First-principles data

ScZnInC₂ [#115]
functional: GGA-PBE
a: 3.823 angstrom
c-axis lattice parameter: 5.381 angstrom
ρ: 5.260 g/cm3
mean nearest-neighbour distance: 2.274 angstrom

SnGeCO [#160]
functional: GGA-PBE
remark: doubtful: the gap is so narrow that the bands may be inverted
hole conductivity effective mass (directional harmonic mean): 0.581 m₀

orthorhombic BaTiO₃
functional: GGA-PBEsol
remark: doubtful
hole conductivity effective mass (directional harmonic mean): 1.197 m₀

NaBiS₂ [#123]
functional: r²SCAN+D3(BJ)
atomic volume: 22 A^3/atom